When an N dangling bond (backed by two Ga and one Al) near the interface of Si3N4 on the polar faces of Al0.25Ga0.75N (1.0 Å into the Al0.25Ga0.75N from interface 2, the N face, (000-1), of Al0.25Ga0.75N against Si3N4, total charge +1, reaction: N-H + H on an anion → bare N + H2) is calculated with HISS (remark: one path at one site in one model; the bonds that change differ from those named; the H2 is bound to the site; the path dips below its start; a lower spin state wasn't relaxed; not checked against measurements), the initial-state energy relative to an isolated neutral dangling bond, gas-phase H2 and a hole at the valence-band maximum of Al0.25Ga0.75N is -6.01 eV.